DFT results

Compound	System	Method	Remark	Result
ligand-exchange pathway from SiBr₄ + SiH(CH₃)₃ to SiHBr₃ + SiBr(CH₃)₃ in the gas phase	-	ωB97X-D3(BJ)	-	length of the newly formed Si–H bond in the first product 1.47 Å; MBO(Si–H) for the new bond in the first product 0.94; Hirshfeld atomic charge of silicon in product 1 0.28 e; distance between the newly bonded Si and Br atoms in the second product 2.24 Å; Mayer bond order (MBO) of the newly formed Si–Br bond in the second product 1.06; Hirshfeld charge of the silicon atom in the second product 0.37 e
gas-phase oxidative addition Rh(MeCp) + SiHCl3 → RhH(SiCl3)(MeCp)	-	ωB97X-D3(BJ)	an atom bridges the metal and another atom in the product	internuclear distance R(Si-H) of the ruptured bond in the reaction product 2.27 Å; MBO of the broken Si–H bond in the product 0.15; distance between the newly bonded Rh and Si atoms in the product 2.18 Å; Rh-Si Mayer BO (bond formed, product) 0.98; distance between the newly bonded Rh and H atoms in the product 1.56 Å; Rh-H Mayer BO (bond formed, product) 0.77
first transition state in the aqueous cleavage of the Si-H bond of SiH2(NH2)-H (a cluster model of hydrogen-rich nitride or polysilazane) by OH⁻	3 further explicit waters, etchant at 1 mol/L, associative path; at this point: Si-O forms	B3LYP-D4/C-PCM	-	distance between the central Si and the leaving H 1.497 Å; imaginary frequency magnitude 49 1/cm; length of the forming Si–O bond 2.832 Å; angle of the bond being formed to the leaving-group bond 178 deg
the second transition state in the aqueous cleavage of the Si-H bond of Si(OSiH3)2(SiH3)-H (a cluster model of silicon's native oxide) by HF2⁻ with NH4⁺	3 further explicit waters, etchant at 1 mol/L, its parts already together, associative path; at this point: Si-H breaks and H transfer	B3LYP-D4/C-PCM	-	distance between the central Si and the leaving H 1.869 Å; imaginary frequency magnitude 314 1/cm